formula & theory & theoretical band gap [eV] & experiment \\
\hline
calomel (mercury(I) chloride) & PBE & 2.88 & band gap 3.5 eV \\